First-principles data

AmCsS₂ (R-3m, #166) | r2SCAN+rVV10 | occupied S 3p band center relative to the Fermi level -2.52 eV
La₄SbTeSe₂ (Imma, #74) | r2SCAN+rVV10 | occupied Sb 5p band center relative to the Fermi level -2.43 eV | tellurium 5s occupation number per atom 1.6 | occupied Te 5s band center relative to the Fermi level -12.11 eV | tellurium 5p occupation number per atom 4.4 | occupied Te 5p band center relative to the Fermi level -3.82 eV | selenium 4p occupation number per atom 4.5
Np₂PtRbS₄ (Cmcm, #63) | r²SCAN | occupied Np 5f band center relative to the Fermi level -0.88 eV | sulfur 3p occupation number per atom 4.6 | occupied S 3p band center relative to the Fermi level -3.72 eV
W₄GaS₈ (F-43m, #216) | r²SCAN | occupied S 3p band center relative to the Fermi level -4.34 eV
Ga₅Ba₅Sb (P-6m2, #187) | r²SCAN | occupied Sb 5s band center relative to the Fermi level -9.04 eV | antimony 5p occupation number per atom 4.8 | occupied Sb 5p band center relative to the Fermi level -2.32 eV
PuMnBa₂Se₅ (Cmc2₁, #36) | r2SCAN+rVV10 | occupied Pu 5f band center relative to the Fermi level -1.61 eV | selenium 4p occupation number per atom 4.9 | occupied Se 4p band center relative to the Fermi level -2.30 eV
La₄SeS₃ (Cmmm, #65) | r2SCAN+rVV10 | occupied S 3p band center relative to the Fermi level -4.67 eV
In₂CuSe₄ (I-4, #82) | r2SCAN+rVV10 | occupied Se 4p band center relative to the Fermi level -2.52 eV
Y₄SiSe₂S (P2/m, #10) | r²SCAN | occupied S 3p band center relative to the Fermi level -5.29 eV
La₄BaS₆ (Cmcm, #63) | r2SCAN+rVV10 | occupied S 3p band center relative to the Fermi level -3.90 eV
ScNiCsS₃ (P2₁/m, #11) | r2SCAN+rVV10 | occupied S 3p band center relative to the Fermi level -2.77 eV
Pu₂H₂TeSe (P-3m1, #164) | r²SCAN | occupied Te 5s band center relative to the Fermi level -11.15 eV | tellurium 5p occupation number per atom 4.2 | occupied Te 5p band center relative to the Fermi level -2.62 eV | selenium 4p occupation number per atom 4.3 | occupied Se 4p band center relative to the Fermi level -3.54 eV